With DD-PBE0 on HSE06 geometries, we obtain for interstitial C in zinc-blende GaAs in F-43m (charge 0, spin 1, about Cs symmetry, nucleus: Ga with 1 C at 1.97 Å and 3 As at 2.43 to 2.54 Å, 1.97 Å from the atom with the most spin, the higher in isotropic coupling's size of 2 such) an atomic spin population (Voronoi partitioning) of 0.027 electrons. With B2GP-PLYP-D3(BJ)//ωB97X-D3(BJ), we obtain for the gas-phase dissociation Nb(NtBu)(NEt2)3 → Nb(NtBu)(NEt2)2 + NEt2 (remark: not checked against measurements) a 0 K bond dissociation energy of 3.76 eV. Calculations on an arsenic-on-oxygen substitution in cubic scandium oxide with r2SCAN with HSE06 band edges (remark: such peaks were too low in GaN; this method missed its lab check on levels) yield an emission maximum assuming radiative hole capture by a center of charge -1 of 2.50 eV. Calculations on the reaction MoCp(CO)(NO)* → MoCp(NO)* + CO* on Mo(321) with harmonic transition-state theory on RPBE//rev-vdW-DF2 (remark: the barrier may be far too high, as the path may not begin at the reactant's lowest pose; only an estimate, as no saddle converged) yield a log10(kf/s⁻¹) at 200 °C of 8.7, a log10(kf/s⁻¹) at 300 °C of 9.4, a log10(kf/s⁻¹) at 400 °C of 9.8 and a log10 of the reverse rate constant in s⁻¹ at 300 °C, per site at unit coverages of 11.7. With r2SCAN+rVV10//rev-vdW-DF2, we obtain for the reaction Pt(PF3)3* → Pt(PF3)2* + PF3* on Si-terminated PtSi(011) (axes b < a < c) (remark: the same calculation in rev-vdW-DF2 missed its lab check) an activation energy from the adsorbed reactant of 0.48 eV. Calculations on Cu2HgSnTe4 in I-42m (r2SCAN structure) with r2SCAN + Boltzmann transport with a constant mean free path (remark: not checked against measurements; without dispersion, so weakly bound layers or chains may lie too far apart; its Fermi surface is small, so slight doping could change this greatly; it has a gap, or nearly one, in some functional, so may be no metal) yield a three-axis average of the transverse orbital MR at a field-mean free path product of 100 T nm of 7.4 %, a three-axis average of the transverse orbital MR at a field-mean free path product of 1000 T nm of 330 %, an orbital Δρ/ρ (B ∥ I, three-axis average, Bℓ = 100 T nm) of 1.8 % and an orbital Δρ/ρ (B ∥ I, three-axis average, Bℓ = 1000 T nm) of 11 %. Calculations on hexagonal WAl5 in P6_322 ((10-10) single crystal, transport along [-12-10], fully diffuse surface scattering (p = 0)) with r2SCAN + a Boltzmann size-effect model (remark: not checked against measurements; its bulk resistivity comes from a calculation that missed its lab check) yield a square-wire resistivity at 295 K and 5 nm linewidth of 48.8 micro-ohm cm, a square-wire resistivity at 295 K and 10 nm linewidth of 29.9 micro-ohm cm and a square-wire resistivity at 295 K and 20 nm linewidth of 20.0 micro-ohm cm. Calculations on F on O's site next to interstitial H in monoclinic HfO2 in P21/c (on the O site with 3 Hf neighbours at a mean 2.08 Å, net spin 1 μB at charge +1 and 0 μB at charge 0, in a metastable form at charge +1) with DFT (r2SCAN) (remark: one charge is never the lowest (negative U); such values missed their lab check) yield a Franck–Condon shift dFC in charge state +1, from the geometry of charge state 0 of 1.49 eV and a Franck–Condon shift dFC in charge state 0, from the geometry of charge state +1 of 2.16 eV. With PBEsol ΔSCF on r2SCAN+rVV10 geometries, we obtain for a Cl atom (bonded to Si of the surface) of reacted SiH3Cl (split into SiH3 (on Ni and Si) and Cl (on Si)) on clean NiSi(010) (Pnma setting, b the shortest axis) (coverage 0.89 × 10¹⁴ cm⁻²) (remark: not checked against measurements; the thin slab distorts; the surface is metastable, as it has a lower form; other products may be lower) a Cl 2p3/2 binding energy shift relative to Cl bonded to Si in gas-phase SiH3Cl (work function of the adsorbate-free surface added) of -2.77 eV. Calculations on monoclinic (P21/c) Hf0.5Zr0.5O2 with Fe on 12.5% of the cation sites and compensating vacancies on 3.12% of the O sites (stress-free, one quasi-random Hf14Zr14Fe4O62 cell) with hybrid DFT (HSE06) (remark: not checked against measurements) yield a theoretical Eg (counting any defect levels) of 3.76 eV. With r2SCAN molecular dynamics, we obtain for a recoiling N atom in Si3N4 (β-Si3N4 structure, off the threefold axes, bonded to 3 Si, 182-atom cell at 0 K, kicked along [-0.17 0.03 0.14 1], 56° from pointing at a bonded neighbour, on a line that passes 1.4 Å from the Si atom 1.0 Å ahead) a peak displacement of the struck atom (11.9 eV recoil) of 2.11 Å, a peak displacement of the struck atom (14.3 eV recoil) of 2.73 Å, a peak displacement of the struck atom (17.2 eV recoil) of 3.09 Å, a peak displacement of the struck atom (18.8 eV recoil) of 3.33 Å and a peak displacement of the struck atom (20.6 eV recoil) of 4.92 Å. Calculations on the dissociation of adsorbed CHC into adsorbed C2 and H on the Co/Si-terminated CoSi(100) surface with RPBE//rev-vdW-DF2 (remark: not checked against measurements) yield a reaction energy relative to isolated adsorbed species, without coadsorbate interactions of 0.64 eV. With scalar-relativistic r2SCAN, we obtain for an isolated Pd⁰–Ir⁰ atom pair (lowest-energy state found, with respect to the isolated atoms) (remark: not checked against measurements) a V(r = 0.9 Å) of 418.2 eV and a V(r = 1 Å) of 252.7 eV. With a collision-limit estimate on ωB97M-V//PBE0-D3(BJ), we obtain for the gas-phase reaction SiF3(OEt) → SiF3 + OEt (remark: not checked against measurements) a log10(k∞,max/s⁻¹) at 200 °C of -38.2, a log10(k∞,max/s⁻¹) at 300 °C of -28.0 and a log10(k∞,max/s⁻¹) at 400 °C of -20.9. With r2SCAN+rVV10, we obtain for La,Ga-codoped m-ZrO2 (P21/c), 3.12% La and 3.12% Ga per cation site, compensating V_O on 1.56% of O sites (σ = 0, single SQS configuration, Zr30LaGaO63) (remark: not checked against measurements) a one third of the trace of the optical dielectric tensor of 4.85. With DFT (r2SCAN), we obtain for the polar Pca2₁ phase of ZrO2 with 6.25 cat.% Ti (Zr30Ti2O64 SQS (one configuration), (111) film strained biaxially by -3%, collective polarization reversal, o-t-o path) (remark: the same calculation in r2SCAN+rVV10 missed its lab check; real films switch at far lower fields) a forward intrinsic coercive field (maximum-slope estimate from the switching path) of 6.0 MV/cm and an intrinsic coercive field for backward switching, from the steepest slope of the energy path of 10.4 MV/cm. With LAK on r2SCAN geometries, we obtain for an O vacancy holding two H (charge +1; as two H on metals; the missing O was bonded to 1 In, 1 Ga and 2 Zn; nearest metals In at 1.8 Å, Zn at 2.2 Å, Zn at 2.2 Å, Ga at 2.3 Å and Zn at 3.5 Å) in amorphous phase of In-Ga-Zn-O with 2:1:1 cation stoichiometry (remark: not checked against measurements; a learned potential made the glass; the structure isn't a minimum in HSE06; this form is never the stable one in HSE06) an rms EPR linewidth ΔB_rms (whole pattern, In, Ga and H hyperfine structure) of 38.0 mT, a root-mean-square width of the entire electron spin resonance spectrum arising from indium, gallium and hydrogen hyperfine interactions (neglecting the nucleus that broadens it most) of 12.7 mT and an unpaired-spin participation ratio relative to the cell size (about 170 atoms) of 0.066. Calculations on the gas-phase ion-pair formation e⁻ + InH2(NMe3) → InH(NMe3)⁺ + H⁻ + e⁻ with ωB97M-V//ωB97X-D3(BJ) (remark: not checked against measurements) yield a reaction threshold energy from thermochemistry at 0 K of 7.63 eV. With harmonic transition-state theory on optB88-vdW//rev-vdW-DF2, we obtain for the formation of CH3* and SiH2* from SiH2CH3* on (10-11)-oriented hexagonal MoSi2 with a terminating Si layer (remark: the same calculation in rev-vdW-DF2 missed its lab check on barriers; the barrier may be far too high, as the path may not begin at the reactant's lowest pose) a log10(kf/s⁻¹) at 200 °C of 3.1, a log10(kf/s⁻¹) at 300 °C of 4.7, a log10(kf/s⁻¹) at 400 °C of 5.8 and a log10 of the reverse rate constant in s⁻¹ at 300 °C, per site at unit coverages of 4.2. With RPBE//r2SCAN+rVV10, we obtain for the etch step F2(g) → F (on a further Si) + F (on the site's own Si), with the surface's Si-Si (the named bond) and Si-Si parted (the first reaction of F2 near the Si-Si back bond of (*Si)2SiF2; once the site has reacted with 1 HF) on Si(111) with a full layer of H, one on each top Si atom (1.15 nm² surface cell) (remark: not checked against measurements) a ΔE_ads before reaction (negative if bound) of 0.09 eV and a ΔE from the separated reactants to the product of -5.29 eV. Calculations on an isolated slab with 5 metal-atom layers built from bulk ferroelectric Pca21 ZrO2 in the (111) orientation (P ∥ c, 2 × (O → 2 F) per face, 46 Å² cell) with LDA on r2SCAN+rVV10 geometries (remark: not checked against measurements; it may have no barrier to the lower form; only metastable) yield an E_vac(P+ face) − E_vac(P− face) of -1.19 eV. Calculations on the reaction Mo((CH3)3CN)2(N(CH3)2)(NH2)* → Mo((CH3)3CN)2(HN(CH3)2)(NH)* on Mo/N-terminated β-Mo2N(001) with r2SCAN+rVV10//rev-vdW-DF2 (remark: this method puts whole depositions too far uphill) yield a reaction energy relative to isolated adsorbed species, without coadsorbate interactions of 1.63 eV. Calculations on the product complex of the gas-phase ligand exchange Rh(acac)(cod) + BH3 → RhH(cod) + BH2OC(CH3)(CHC(CH3)(O)) (singlet; acac: acetylacetonate, cod: 1,5-cyclooctadiene) with ωB97M-V//ωB97X-D3(BJ) (remark: not checked against measurements) yield a H_rel (298 K, separated reactants as zero) of -111.6 kJ mol⁻¹. With transition-state theory with Eckart tunneling on PW6B95-D3(BJ)//ωB97X-D3(BJ), we obtain for the gas-phase oxidative addition Ru(chd)(CO)2 + SiH2Cl2 → Ru(SiH2Cl)(chd)Cl(CO)2 (chd: 1,3-cyclohexadiene) (remark: the same calculation in ωB97M-V missed its lab check on rates; part of the path wasn't followed, so the barrier may be higher; overstated, as the saddle lies below the reactants; may be far slower at low pressure) a log10 k at 100 °C (high-pressure limit, k in cm³ molecule⁻¹ s⁻¹) of -14.3, a log10 k at 200 °C (high-pressure limit, k in cm³ molecule⁻¹ s⁻¹) of -14.7, a log10 k at 300 °C (high-pressure limit, k in cm³ molecule⁻¹ s⁻¹) of -14.9 and a log10 k at 400 °C (high-pressure limit, k in cm³ molecule⁻¹ s⁻¹) of -15.1.